formula & space group & method & result \\
\hline
TiTa2VC4 & R3m & PET-OMAD-S (machine-learned potential) & shear modulus (Hill average) 172.9 GPa; Young's modulus (Hill average) 431.4 GPa; elastic constant C11 508.4 GPa; elastic constant C12 158.4 GPa; elastic constant C13 192.2 GPa; elastic constant C33 462.4 GPa \\
SbInO$_3$ & Pnma, #62 & SevenNet-l3i5 (machine-learned potential) & lowest optical phonon at the zone centre (negative if imaginary) 75.29 cm⁻¹ \\
Sc$_3$CoAg$_2$ & P4/mmm, #123 & MGGAC & net magnetic moment 0.1 μB/atom \\
Sn3HgZn3S7 & R3m & hybrid DFT (HSE06) & volume 26 Å³/atom \\